r2SCAN+rVV10 gives TaInOBr₄ (#5) a hole effective mass (harmonic mean over directions) of 0.498 mₑ.